Computed values

crystal & system & method & remark & result \\
\hline
a-InGaZnO$_{4}$ cooled at a rate of 270 × 10¹² K/s & In atom (bonded to 6 O; 3.99 Å from the defect) at an O vacancy holding one H (charge +1; as H on metal; the missing O was bonded to 1 In, 1 Ga and 2 Zn; nearest metals Zn at 1.6 Å, In at 2.2 Å, Zn at 2.6 Å, Ga at 3.1 Å and In at 3.4 Å) & HSE06 on r²SCAN geometries & such values missed their lab check, which had only other elements; a learned potential made the glass; includes a lasting rearrangement of the glass & ¹¹⁵In C_Q 248 MHz \\
methylated amorphous SiO$_{2}$ with 2.8 × 10¹⁴ Si-CH$_{3}$/cm² and 1.4 × 10¹⁴ OH/cm² (SiOCH model) & reaction O-H* + SiH3(NiPr2) → O-SiH2(NiPr2)* + H2 (SiH3(NiPr2) = (diisopropylamino)silane), 1.45 nm² of surface per supercell & ωB97M-V//r²SCAN+rVV10 & r2SCAN+rVV10 missed its lab check on barriers; one patch of a glass that a learned potential made; the slab may have a lower form & activation energy from the adsorbed state 1.72 eV; energy of the transition state with respect to the separated reactants 0.91 eV \\